Q: What does HSE06 give for NbWO5 [C2/c, #15]?
A: The ion-clamped dielectric constant is 6.03, the refractive index (RI) is 2.46, the double refraction is 0.366, the normal-incidence reflectance below the band gap is 0.177 and the electronic dipole polarizability is 12.8 Å³ per formula unit.

Q: What does r2SCAN and HSE06 give for Rb4CuSi2O7 [P-1, #2]?
A: The highest polar longitudinal optical phonon frequency is 1063 cm-1.

Task: estimate the r2SCAN+rVV10 result for dicesium tin hexaiodide double perovskite.
Answer: vibrational free energy at 50 K 9 meV atom⁻¹, vibrational free energy at 100 K -3 meV atom⁻¹, vibrational free energy at 200 K -44 meV atom⁻¹, vibrational free energy at 298 K -98 meV atom⁻¹, vibrational free energy at 600 K -306 meV atom⁻¹ and vibrational free energy at 1000 K -642 meV atom⁻¹

Q: What does r2SCAN and r2SCAN+rVV10 give for ZnInGaTe3S [P1, #1]?
A: The highest polar longitudinal optical phonon frequency is 333 cm-1.